First-principles data

silicon, nearest-neighbor Hᵢ–N_Si pair, charge 0, C3v symmetry, local vibrational mode: the highest of 3, mainly a stretch of Si-H | r2SCAN meta-GGA | anharmonic fundamental wavenumber without mode coupling: 2164 cm^-1 | ν_anh(0→2): 4217 cm^-1 | anharmonic fundamental wavenumber with deuterium substituted for hydrogen: 1574 cm^-1 | anharmonic isotopic frequency ratio ν_H/νD: 1.375 | relative frequency shift due to anharmonicity Δν_anh/ν_harm: -4.4 %
gas-phase electron-impact dissociative ionization ZrCl₄(OH₂) + e⁻ → Cl⁺ + ZrCl₃(OH₂) + 2e⁻ | r²SCAN-D4//ωB97X-D3(BJ) (remark: not checked against measurements) | thermochemical threshold Eth(0 K): 17.84 eV
NH overlayer on Ru(0001), 1.02 nm² surface supercell | RPBE//rev-vdW-DF2 (remark: a forced packing, past saturation) | average formation energy per adsorbed species at 16.7 per square nanometre, relative to NH₃ and H₂ in the gas phase: 1.19 eV
amorphous In-Ga-Zn oxide (In:Ga:Zn = 2:2:1), O atom (bonded to 1 In, 1 Ga and 1 Zn at 1.83 to 2.07 Å), defect-free, quenched sample 7 | LAK on r²SCAN geometries (remark: such values missed their lab check; a learned potential made the glass) | ¹⁷O QCC (C_Q): 4.09 MHz
the reaction Rh(CH3C(CH2)CH3)(CO)2* → Rh(CO)2* + CH3C(CH2)CH3* on Al/Rh-terminated RhAl(110) | optB88-vdW//rev-vdW-DF2 (remark: this method puts whole depositions too far uphill) | energy of reaction with all species adsorbed separately: 0.24 eV
α-Al₂O₃(0001) slab with a fluorinated surface holding 15.3 F per nm², ligand transfer F* + NbCl5 → Cl* + NbFCl4, which hands Cl to a top Al atom (originally bonded to 3 O and 3 F), surface unit cell of 1.37 nm² | HSE06-D3(BJ)//r²SCAN+rVV10 (remark: not checked against measurements) | energy of adsorption before the reaction step (negative if bound): -0.55 eV | energy of reaction from isolated reactants to desorbed products, with the surface in its most stable structure found: 0.81 eV
splitting of CH₂OH* into CH₂* and OH* on the (010) face of NiSi terminated by nickel and silicon (b the shortest axis, c the longest) | rev-vdW-DF2 (remark: this method missed its lab check) | reaction barrier measured from the adsorbed reactant: 0.48 eV
a 3-atom Cu cluster on bare monoclinic ZrO2(-111), lowest form found, unreacted with the surface | r²SCAN+rVV10 (remark: this method missed its lab check) | island binding energy per atom with respect to well-separated adatoms (> 0 if bound): 0.86 eV | dissociation energy for loss of one atom as an isolated adatom: 0.89 eV | energy per atom relative to the bulk metal: 1.65 eV | cluster binding energy per atom with respect to atoms in vacuum (> 0 if bound): 2.49 eV
N_Cu defect 1.0 Å beneath the Al-terminated (001) surface of θ-CuAl₂, N moves off-site on relaxation | r²SCAN+rVV10 on rescaled rev-vdW-DF2 geometries (remark: the same calculation in rev-vdW-DF2 missed its lab check on pure metals; metastable, as a structure with a displaced host atom lies lower; reference state: metastable, as the impurity lies lower away from the site) | energy of the impurity at this site relative to the same kind of site 3.5 Å deep (negative means more stable here): -1.03 eV
oxygen-vacancy–sulfur complex near the interface of an amorphous SiO₂ film on amorphous InGaZnO₄, 0.8 Å into the a-InGaZnO₄ from interface 1 | HSE06 hybrid DFT (remark: one site in one model) | net spin magnetic moment in charge state 0: 0.00 Bohr magnetons | shortest bond distance from the S atom, to a neighbouring Si, charge state 0: 2.13 angstrom | net atomic charge on the S atom from IAO population analysis, charge state 0: -0.41 e
reaction Ti(N(CH3)2)3Cp(g) + Si2H6(g) → TiSi2(s) + 3 CH3NCH2(g) + 5/2 C2H4(g) + 2 H2(g) | rev-vdW-DF2 (remark: this method missed its lab check, putting depositions too far uphill) | electronic reaction energy ΔEr: 3.65 eV | reaction free energy at 200 °C with each gas at 1 bar: -0.45 eV | reaction free energy at 300 °C with each gas at 1 bar: -1.24 eV | reaction free energy at 400 °C with each gas at 1 bar: -2.03 eV
reaction NiF(OH)(g) + e⁻ → NiF⁺(g) + OH⁻(g) + e⁻ | r²SCAN-D4//ωB97X-D3(BJ) (remark: not checked against measurements) | thermochemical threshold Eth(0 K): 11.90 eV
vacancy-compensated Mg-doped Hf₀.₅Zr₀.₅O₂ (monoclinic, P21/c) with 9.38% Mg on cation sites and 4.69% vacancies on O sites, no applied stress, one SQS realization with cell contents Zr₁₅Hf₁₄Mg₃O₆₁ | DFT-LDA (remark: not checked against measurements) | minimum pseudocubic lattice parameter: 5.085 angstrom | intermediate edge length of the pseudocubic cell: 5.103 angstrom | maximum pseudocubic lattice parameter: 5.233 angstrom
ordinary oxygen site in the vicinity of the interface of amorphous Al₂O₃ on amorphous InGaZnO₄, 2.0 Å into the amorphous Al2O3 from interface 1, total charge +1, reaction: O-H → H on another O, sought towards the channel's middle | r²SCAN + transition-state theory with a kT/h prefactor (remark: one path at one site in one model; not checked against measurements) | log10(k_rev/s⁻¹) with zero-point energy correction at 125 °C: 9.7 | log10(k_rev/s⁻¹) with zero-point energy correction at 400 °C: 11.3
amorphous In-Ga-Zn oxide (In:Ga:Zn = 2:1:1), O atom (neighbours Ga at 1.90 Å (which has 4 O), In at 2.06 Å (4 O), In at 2.14 Å (6 O); 2.94 Å from the defect) at an O vacancy holding one H (charge +1; as H on metal; the missing O was bonded to 1 In, 1 Ga and 1 Zn; nearest metals Ga at 1.8 Å, In at 2.3 Å, Zn at 2.6 Å, Ga at 3.3 Å and Zn at 3.5 Å) | HSE06 on r²SCAN geometries (remark: such values missed their lab check; a learned potential made the glass) | ¹⁷O QCC (C_Q): 5.28 MHz | quadrupole asymmetry parameter η: 0.67
cobalt [No. 194], brittle cleavage along a (0001) sheet of P solutes occupying Co lattice sites, phosphorus sheet concentration 4.78/nm², equivalent to 1 in every 4 primitive planar cells, neutral supercell, split at an interlayer distance of 1.98 Å | DFT (PBEsol) | largest local moment μ_max for a cleavage gap opened by 0.25 Å without relaxation: 1.69 Bohr magnetons | largest local moment μ_max for a cleavage gap opened by 0.45 Å without relaxation: 1.72 Bohr magnetons | largest local moment μ_max for a cleavage gap opened by 0.5 Å without relaxation: 1.73 Bohr magnetons | largest local moment μ_max for a cleavage gap opened by 0.65 Å without relaxation: 1.74 Bohr magnetons | largest local moment μ_max for a cleavage gap opened by 0.9 Å without relaxation: 1.75 Bohr magnetons | largest local moment μ_max for a cleavage gap opened by 1.4 Å without relaxation: 1.76 Bohr magnetons
Hf [P63/mmc], interstitial Cu | r2SCAN meta-GGA (remark: not checked against measurements) | impurity formation energy of Cu with μ_Cu = E_bulk(Cu): 2.16 eV
copper [No. 225], migration of the chlorine interstitial | PBEsol on rescaled r²SCAN geometries (remark: not checked against measurements; the small cell strains the interstitial, raising its energy; the small cell strains the saddle, raising its energy) | classical energy barrier to three-dimensional migration (no ZPE): 0.30 eV | activation energy for three-dimensional migration including r2SCAN zero-point energy: 0.29 eV
a 5-atom W cluster on monolayer h-BN, unreacted with the surface | r²SCAN+rVV10 (remark: this method missed its lab check) | energy of the heaped or upright form less the flat-lying form: -2.13 eV
nickel monoaluminide [No. 221], randomly located carbon interstitial defects (C_i), c = 11.8/100 per lattice site, initialized at the position found in a DFT site search | DFT (PBEsol) (remark: the interstitials may not be on their most stable site; many interstitials left their starting site; the lattice partly rebuilt itself on relaxing; a cell changed shape, which a film might not allow; not fully relaxed) | atomic RMSD from ideal lattice sites: 0.39 angstrom | largest principal strain against the perfect crystal at equal volume (in any cell, uncertain by up to 2 points): 4.6 % | average CN (interstitial–Al): 2.8 | average CN (interstitial–Ni): 3.6
the gas-phase dissociative electron attachment e⁻ + Sn(O)Me → SnO⁻ + CH3 | PBE0-D3(BJ)//ωB97X-D3(BJ) (remark: not checked against measurements) | thermochemical threshold Eth(0 K): 0.00 eV
gas-phase reaction SiF4 → SiF3 + F | CCSD(T)//PBE0-D3(BJ) | reaction enthalpy ΔrH at T = 298 K: 686.8 kJ mol⁻¹
reaction Mo(PhEt)2* + O* → Mo(cyclo[C(CHCH3)CHCHCHCHCH])(PhEt)* + OH* on Mo(110) precovered with 9.1 O per nm², 1.75 nm² cell, PhEt: ethylbenzene | harmonic transition-state theory on optB88-vdW//rev-vdW-DF2 (remark: the same calculation in rev-vdW-DF2 missed its lab check on clean surfaces' barriers; includes a transfer of charge that depends on the cell, and is probably overstated; may be too fast, as any rise to the separated fragments isn't counted) | log10(kf/s⁻¹) at 200 °C, per site at unit coverages: -11.4 | log10(kf/s⁻¹) at 300 °C, per site at unit coverages: -7.3 | log10(kf/s⁻¹) at 400 °C, per site at unit coverages: -4.4
gaseous ZrMe2, name: dimethylzirconium | ωB97X-D3(BJ) (remark: a ground state's spin is unsure) | zero-point vibrational energy (ZPVE): 1.814 eV
gas-phase dissociative attachment (e + Sb(OH)₂ → OH⁻ + Sb(OH)) | r²SCAN-D4//ωB97X-D3(BJ) (remark: not checked against measurements) | thermochemical threshold Eth(0 K): 1.72 eV
amorphous In-Ga oxide (In:Ga = 3:1), O atom (neighbours In at 2.05 Å (which has 4 O), In at 2.11 Å (6 O), In at 2.13 Å (4 O); 2.97 Å from the defect) at an O vacancy holding one H (charge -1; as H on metal; the missing O was bonded to 2 In and 1 Ga; nearest metals In at 2.0 Å, In at 2.0 Å, In at 3.4 Å, In at 3.4 Å and In at 3.5 Å) | HSE06 ΔSCF on r²SCAN geometries (remark: not checked against measurements; a learned potential made the glass; metals trap two of the electrons, and in HSE06 such forms are almost never as stable as charge +1; without the cell's charged background, about 0.2 eV higher per unit of positive charge) | ΔBE(O 1s) relative to the O mean in the defect-free film: -0.72 eV
polar dissociation of an isolated SiCl₃(OSiH₃) molecule to SiCl₂(OSiH₃)⁺ and Cl⁻ by electron impact | ωB97M-V//ωB97X-D3(BJ) (remark: not checked against measurements) | thermochemical threshold Eth(0 K): 8.48 eV
non-crystalline Ga-Zn oxide of metal composition Ga:Zn = 1:5, O atom (bonded to 1 Ga and 2 Zn; 3.94 Å from the defect) at an O vacancy holding one H (charge +1; as H on metal; the missing O was bonded to 1 Ga and 2 Zn; nearest metals Ga at 1.9 Å, Zn at 2.0 Å, Zn at 2.6 Å, Zn at 2.8 Å and Zn at 2.9 Å) | HSE06 on r²SCAN geometries (remark: such values missed their lab check; a learned potential made the glass; includes a lasting rearrangement of the glass) | ¹⁷O QCC (C_Q): 5.01 MHz
H interstitial in amorphous In-Ga-Zn-O (In:Ga:Zn = 4:1:1), -1 charge state, OH with O bonded to In×3 (2.25/2.36/2.37 Å), d(H···O) = 1.79 Å to the next O | r2SCAN meta-GGA (remark: a learned potential made the glass; this method's wavenumbers just missed their lab check) | ω(O-H), harmonic stretch: 3087 cm^-1 | O–H distance: 0.999 angstrom | Bader net charge on hydrogen: 0.61 e
gas-phase reaction CoCp(CO)2 + Si(OH)(NH2)3 → Co(OSi(NH2)3)(CO)2 + CpH, second reactant: a molecular model of a silanol on nitride; surface modeled: silicon nitride | ωB97M-V//ωB97X-D3(BJ) (remark: not checked against measurements; the new group bends back onto the metal, which a surface may not allow; a ground state's spin is unsure) | enthalpy change of the reaction at 298 K: 69.3 kJ mol⁻¹ | Gibbs free energy of reaction at 100 °C and 1 bar: 63.8 kJ mol⁻¹ | Gibbs free energy of reaction at 200 °C and 1 bar: 63.2 kJ mol⁻¹ | Gibbs free energy of reaction at 300 °C and 1 bar: 62.9 kJ mol⁻¹ | Gibbs free energy of reaction at 400 °C and 1 bar: 62.7 kJ mol⁻¹
Dy-doped tetragonal (P42/nmc) Hf₀.₅Zr₀.₅O₂ with Dy on 6.25% of cation sites and compensating vacancies on 1.56% of O sites, no applied stress, one SQS realization with cell contents Hf₁₅Zr₁₅Dy₂O₆₃ | DFT (PBEsol) (remark: the same calculation in r2SCAN+rVV10 missed its lab check) | energy relative to the polar o-phase (Pca2_1): 17.8 meV per formula unit
amorphous In-Ga-Zn-O (In:Ga:Zn = 1:3:2), O atom (neighbours Ga at 1.84 Å (which has 4 O), Ga at 1.84 Å (4 O), Zn at 2.00 Å (4 O)), defect-free, quenched sample 1, rearranged to a lower-energy structure, broadened by 1 eV, energy axis aligned to the experimental ZnO peak | r²SCAN with a full core hole (remark: not checked against measurements; a learned potential made the glass) | σ_peak (O K-edge absorption, 1st of 2 peaks): 1.14 Mb | O K-edge absorption cross section at the 2nd of 2 peaks: 1.24 Mb